Computed values

| compound | system | method | remark | activation barrier relative to the adsorbed state [eV] | E_TS relative to the separated reactants [eV] | E_TS − E_products(ads) [eV] | overall barrier including desorption (largest rise from any state to a later one) [eV] |
|---|---|---|---|---|---|---|---|
| amorphous SiO2 with 4.1 F/nm² | ligand transfer F* + CCl4 → Cl* + CFCl3, which hands Cl to a top Si atom (originally bonded to 3 O and 1 F), A = 1.45 nm² per surface cell | HSE06-D3(BJ)//r2SCAN+rVV10 | r2SCAN+rVV10 missed its lab check on barriers; a higher saddle may lie on the way; one patch of a glass that a learned potential made; the saddle covers only part of the step; the saddle may be that of another motion; the surface is metastable, as it has a lower form | 2.45 | 1.89 | 1.78 | 2.45 |